Crystal; Symmetry; System; Theory; Remark; Result; expt.
Heusler MnCo2Sn; -; -; DFT-PBEsol; -; "density of states within about 0.2 eV of the Fermi energy 0.330 states/eV per atom; ⟨v_F⟩ 5.301 10⁵ m/s; spin polarization near the Fermi level 81.94 %; maximum spin magnetic moment on a single atom 3.146 μ_B"; ordered moment = 3.6 μB (L2_1, for Mn)
InMnOSe; P4/nmm; -; r2SCAN+rVV10; -; "density of states within about 0.2 eV of the Fermi energy 0.565 states/eV per atom; spin polarization near the Fermi level 67.73 %; maximum spin magnetic moment on a single atom 4.083 μ_B"; -
Y5CoHg4; P4/mmm; -; DFT-HSE06; -; "density of states within about 0.2 eV of the Fermi energy 0.542 states/eV per atom; spin polarization near the Fermi level 3.13 %; maximum spin magnetic moment on a single atom 1.802 μ_B"; -
VTi5Al2; R-3m; -; DFT-HSE06; -; "density of states within about 0.2 eV of the Fermi energy 0.384 states/eV per atom; spin polarization near the Fermi level -23.69 %; maximum spin magnetic moment on a single atom 2.347 μ_B"; -
PbSiGe2; Pmm2; biaxially strained by +1.5% in the (001) plane; LAK; -; density of states within about 0.2 eV of the Fermi energy 0.041 states/eV per atom; -
Ta2W7; P-3m1; -; DFT-PBEsol; -; density of states within about 0.2 eV of the Fermi energy 0.346 states/eV per atom; -
Mn4N; Pm-3m; biaxially strained by +3% in the (110) plane; DFT-PBEsol; doubtful: the run may have ended in a false, metastable or unconverged electronic or spin state; "density of states within about 0.2 eV of the Fermi energy 1.016 states/eV per atom; spin polarization near the Fermi level 54.68 %; maximum spin magnetic moment on a single atom 3.241 μ_B; magnetocrystalline anisotropy energy (positive for an easy axis) 0.018 meV atom⁻¹; volumetric magnetocrystalline anisotropy K_mc (positive for easy axis, negative for easy plane) 0.276 MJ/m³; M_orb for the most magnetic atomic species 0.025 μ_B"; "Mn4N (Pm-3m): magnetic anisotropy constant = 0.1 MJ/m³ (298 K, uniaxial perpendicular Ku, film on SrTiO3(001), shape anisotropy corrected, magnetic torque); unstrained Mn4N (Pm-3m): ordered moment = 0.9 μB (for Mn, face-centre site)"
Ti2Se3; R-3m; -; BEEF-vdW; -; density of states within about 0.2 eV of the Fermi energy 1.054 states/eV per atom; -
hexagonal close-packed Lu; -; ε_[11-20] = -0.75%, uniaxial; DFT-r2SCAN; -; "density of states within about 0.2 eV of the Fermi energy 1.648 states/eV per atom; ⟨v_F⟩ 3.033 10⁵ m/s; E_strain 0.442 meV atom⁻¹; σ (uniaxial, tension positive) -0.629 GPa"; -
TaPtSe3Te; Cm; (100)-plane biaxial strain: +2%, cell clamped out of plane; r2SCAN+D3(BJ); -; "density of states within about 0.2 eV of the Fermi energy 0.554 states/eV per atom; E_strain 7.856 meV atom⁻¹; mean biaxial stress (tension positive) 2.606 GPa"; -
FeCo3Au3; Cm; ε_[100] = +3%, uniaxial; DFT-r2SCAN; -; "density of states within about 0.2 eV of the Fermi energy 0.606 states/eV per atom; spin polarization near the Fermi level -58.51 %; maximum spin magnetic moment on a single atom 3.169 μ_B; E_strain 2.703 meV atom⁻¹; σ (uniaxial, tension positive) 1.906 GPa"; -
Zr2TaMn3; P4/mmm; ε_[001] = +1.6%, uniaxial; DFT-r2SCAN; -; "density of states within about 0.2 eV of the Fermi energy 1.142 states/eV per atom; maximum spin magnetic moment on a single atom 3.040 μ_B"; -
Pt2Ni3Pb4; P3m1; -; HSEsol; -; density of states within about 0.2 eV of the Fermi energy 0.357 states/eV per atom; -
Ti2CuAl2; I4mm; +2% biaxial strain in the (001) plane; DFT (LDA); -; density of states within about 0.2 eV of the Fermi energy 0.676 states/eV per atom; -
Pd3Se4; C2/m; -0.5% uniaxial strain along [100]; DFT-PBEsol; -; "density of states within about 0.2 eV of the Fermi energy 0.445 states/eV per atom; E_strain 0.115 meV atom⁻¹; σ (uniaxial, tension positive) -0.331 GPa"; -
Zr3Sn; P63/mmc; -; DFT-r2SCAN; -; density of states within about 0.2 eV of the Fermi energy 0.808 states/eV per atom; -
V8CrMn; C2/m; -; DFT-r2SCAN; -; density of states within about 0.2 eV of the Fermi energy 1.199 states/eV per atom; -
Ni5In2Bi; I4/mmm; -; AM05; -; density of states within about 0.2 eV of the Fermi energy 0.720 states/eV per atom; -
Pt2Zn4GaSi; P-6m2; -; DFT-HSE06; -; density of states within about 0.2 eV of the Fermi energy 0.121 states/eV per atom; -
RuCoIr6; P4/mmm; at 10 gigapascals; DFT-PBEsol; -; density of states within about 0.2 eV of the Fermi energy 1.075 states/eV per atom; -
Sb2AlP2As; I4/mmm; -; PBEsol+D3(BJ); doubtful; density of states within about 0.2 eV of the Fermi energy 0.199 states/eV per atom; -
Fe2Pt3Ni2; Cm; -; DFT (LDA); -; "density of states within about 0.2 eV of the Fermi energy 1.145 states/eV per atom; spin polarization near the Fermi level -36.76 %; maximum spin magnetic moment on a single atom 2.766 μ_B"; -
Mg6Ag2Ga; P-3m1; -; DFT-HSE06; -; density of states within about 0.2 eV of the Fermi energy 0.241 states/eV per atom; -
Pu2O3; P-3m1; ε_[11-20] = +2.4%, uniaxial; r2SCAN+SOC; doubtful; density of states within about 0.2 eV of the Fermi energy 0.873 states/eV per atom; -
MgVRh2; Fm-3m; -; r2SCAN-L; -; "density of states within about 0.2 eV of the Fermi energy 1.059 states/eV per atom; ⟨v_F⟩ 1.853 10⁵ m/s; spin polarization near the Fermi level 75.33 %; maximum spin magnetic moment on a single atom 0.762 μ_B"; -
MoAu2; Immm; on the lattice of MoPd2; DFT (LDA); -; "density of states within about 0.2 eV of the Fermi energy 1.074 states/eV per atom; ⟨v_F⟩ 3.253 10⁵ m/s"; -
CaRuC; P4/nmm; -; DFT-PBEsol; -; density of states within about 0.2 eV of the Fermi energy 0.456 states/eV per atom; -
Co3NiAl2; Cm; -0.8% biaxial strain in the (100) plane; DFT-HSE06; -; "density of states within about 0.2 eV of the Fermi energy 0.255 states/eV per atom; spin polarization near the Fermi level -11.79 %; maximum spin magnetic moment on a single atom 1.792 μ_B"; -
Hf3Zr2N4; C2/m; at 5 GPa; DFT-PBEsol; -; density of states within about 0.2 eV of the Fermi energy 0.363 states/eV per atom; -
Ta3CoBi; P21/m; with the lattice vectors of Zr3CoBi; DFT (LDA); -; density of states within about 0.2 eV of the Fermi energy 0.924 states/eV per atom; -
MnIr2Ge; Fm-3m; with the lattice vectors of ZnIr2Ge; LDA (VWN); -; "density of states within about 0.2 eV of the Fermi energy 0.824 states/eV per atom; ⟨v_F⟩ 2.719 10⁵ m/s; spin polarization near the Fermi level -18.96 %; maximum spin magnetic moment on a single atom 3.528 μ_B"; -
Ir4ZnGa3; R-3m; -; DFT (LDA); -; density of states within about 0.2 eV of the Fermi energy 0.171 states/eV per atom; -